First-principles data

compound & symmetry & case & theory & result \\
\hline
Pd7 Sb2 Sn1 & I4/mmm & neutral Pd-site vacancy (10-fold site), 30-atom host supercell, chemical potentials taken from the elemental phases & GGA-PBEsol & E$_{f}$ 1.26 eV \\
Al1 In3 N6 Sc2 & Cm & - & r²SCAN & unit cell dimension a 16.61 Å; cell length b 3.197 Å; lattice constant c 5.544 Å \\